{"compound": "BaVRuO6", "space_group": "P312", "method": "DFT (PBEsol)", "remark": "not the ground state", "wavenumber of the lowest-lying optical phonon at the Brillouin zone centre (negative if imaginary) [1/cm]": -115.7}